First-principles data

compound & symmetry & case & functional & electron affinity [eV] \\
\hline
YCo(CN)$_{6}$(11$\bar{2}$0) surface & P6$_{3}$/mmc, hexagonal & 2 C termination above 2 N and YCoC$_{2}$N$_{2}$, from the bulk band edges & HSE & 1.5 \\